Simulation summary

When the EI fragmentation HfCl3(NH3) + e⁻ → [NH3]⁺ + HfCl3 + 2e⁻ (gas phase) is calculated with r²SCAN-D4//ωB97X-D3(BJ) (remark: not checked against measurements), the thermochemical threshold E_th(0 K) is 10.94 eV. When the gas-phase dissociative ionization e⁻ + Ir(C4H6) → Ir + 1,3-C4H6⁺ + 2 e⁻ (ligand: butadiene) is calculated with B2GP-PLYP-D3(BJ)//ωB97X-D3(BJ) (remark: not checked against measurements; includes a large, rough spin-orbit shift), the thermochemical threshold E_th(0 K) is 11.17 eV. When the gas-phase ion-pair formation e⁻ + CF2CFCF2 → CF2=C=CF2⁺ + F⁻ + e⁻ (parent molecule: pentafluoroallyl radical) is calculated with PBE0-D3(BJ)//ωB97X-D3(BJ) (remark: not checked against measurements), the thermochemical threshold E_th(0 K) is 9.54 eV. When the gas-phase dissociative electron attachment e⁻ + BCl(AsH3) → B(AsH3)⁻ (as loosely held pieces) + Cl is calculated with CCSD(T)//ωB97X-D3(BJ) (remark: not checked against measurements; the neutral has a lower form), the thermochemical threshold E_th(0 K) is 4.23 eV. We ran r²SCAN-D4//ωB97X-D3(BJ) on NH2⁻ formation from La(NH2)3 by gas-phase DEA with loss of neutral La(NH2)2 (remark: not checked against measurements) and found that its thermochemical threshold E_th(0 K) is 3.31 eV. When dissociative ionization of gaseous Sn(SH)3 to Sn(SH)2⁺ + SH + 2e⁻ by electron impact is calculated with ωB97M-V//ωB97X-D3(BJ) (remark: not checked against measurements), the thermochemical threshold E_th(0 K) is 10.06 eV. We ran B2GP-PLYP-D3(BJ)//ωB97X-D3(BJ) on the gas-phase dissociative electron attachment e⁻ + SnMe3(Me-amd) → SnMe2(Me-amd) + CH3⁻ (Me-amd: N,N'-dimethylacetamidinato) (remark: not checked against measurements) and found that its thermochemical threshold E_th(0 K) is 2.88 eV. We ran B2GP-PLYP-D3(BJ)//ωB97X-D3(BJ) on the gas-phase dissociative ionization e⁻ + Ti(vinyl)Cl3 → TiCl3⁺ + C2H3 + 2 e⁻ (remark: not checked against measurements) and found that its thermochemical threshold E_th(0 K) is 11.49 eV. We ran r²SCAN-D4//ωB97X-D3(BJ) on the gas-phase dissociative electron attachment e⁻ + InMe3(py) → InMe3⁻ + pyridine (py: pyridine) (remark: not checked against measurements) and found that its thermochemical threshold E_th(0 K) is 0.41 eV. When dissociative ionization of gas-phase MoF6 by electron impact to give MoF5⁺ + F + 2e⁻ is calculated with r²SCAN-D4//ωB97X-D3(BJ) (remark: not checked against measurements), the thermochemical threshold E_th(0 K) is 13.84 eV. We ran B2GP-PLYP-D3(BJ)//ωB97X-D3(BJ) on dissociative ionization of gas-phase BClI2 by electron impact to give BI2⁺ + Cl + 2e⁻ (remark: not checked against measurements) and found that its thermochemical threshold E_th(0 K) is 11.61 eV. We ran r²SCAN-D4//ωB97X-D3(BJ) on dissociative ionization of gas-phase HfF4(C2H4) by electron impact to give HfF3(C2H4)⁺ + F + 2e⁻ (remark: not checked against measurements) and found that its thermochemical threshold E_th(0 K) is 13.22 eV. When the gas-phase dissociative ionization e⁻ + GeH3(OSiMe3) → GeH3 + OSiMe3⁺ (rearranged) + 2 e⁻ is calculated with ωB97M-V//ωB97X-D3(BJ) (remark: not checked against measurements), the thermochemical threshold E_th(0 K) is 10.33 eV. We ran B2GP-PLYP-D3(BJ)//ωB97X-D3(BJ) on dissociative ionization of gas-phase CdF2 by electron impact to give CdF⁺ + F + 2e⁻ (remark: not checked against measurements) and found that its thermochemical threshold E_th(0 K) is 13.43 eV. We ran ωB97M-V//ωB97X-D3(BJ) on the gas-phase dissociative electron attachment e⁻ + Mg(SMe)2 → Mg(SMe)⁻ + SMe (remark: not checked against measurements) and found that its thermochemical threshold E_th(0 K) is 1.81 eV. When the process e⁻ + C2H3 → CH2⁻ + CH (DEA, gas phase) (parent molecule: vinyl radical) is calculated with PBE0-D3(BJ)//ωB97X-D3(BJ) (remark: not checked against measurements), the thermochemical threshold E_th(0 K) is 6.63 eV. We ran B2GP-PLYP-D3(BJ)//ωB97X-D3(BJ) on the gas-phase dissociative electron attachment e⁻ + Ga(OiPr) → Ga⁻ + OiPr (remark: not checked against measurements; an atom's spin-orbit lowering may be too small) and found that its thermochemical threshold E_th(0 K) is 4.08 eV. We ran ωB97M-V//ωB97X-D3(BJ) on NSi2H6⁻ formation from BCl2(NSi2H6) by gas-phase DEA with loss of neutral BCl2 (remark: not checked against measurements) and found that its thermochemical threshold E_th(0 K) is 2.93 eV. We ran ωB97M-V//ωB97X-D3(BJ) on the gas-phase dissociative ionization e⁻ + AuMe(NH3) → Au(NH3)⁺ + CH3 + 2 e⁻ (remark: not checked against measurements) and found that its thermochemical threshold E_th(0 K) is 9.92 eV. When the gas-phase dissociative electron attachment e⁻ + SiH2Et → SiHEt + H⁻ is calculated with B2GP-PLYP-D3(BJ)//ωB97X-D3(BJ) (remark: not checked against measurements), the thermochemical threshold E_th(0 K) is 2.42 eV. We ran PBE0-D3(BJ)//ωB97X-D3(BJ) on the gas-phase dissociative ionization e⁻ + ZrCl3(OPh) → ZrCl2(OPh) + Cl⁺ + 2 e⁻ (remark: not checked against measurements) and found that its thermochemical threshold E_th(0 K) is 17.92 eV. We ran B2GP-PLYP-D3(BJ)//ωB97X-D3(BJ) on the gas-phase dissociative electron attachment e⁻ + RhHCl → RhH + Cl⁻ (remark: not checked against measurements) and found that its thermochemical threshold E_th(0 K) is -0.35 eV. When the process e⁻ + LaCl3(C2H4) → LaCl3⁻ + C2H4 (DEA, gas phase) is calculated with ωB97M-V//ωB97X-D3(BJ) (remark: not checked against measurements), the thermochemical threshold E_th(0 K) is -0.67 eV. When the gas-phase dissociative ionization e⁻ + AlMe2(NSi2H6) → AlMe2 + NSi2H6⁺ (rearranged) + 2 e⁻ is calculated with PBE0-D3(BJ)//ωB97X-D3(BJ) (remark: not checked against measurements), the thermochemical threshold E_th(0 K) is 10.61 eV.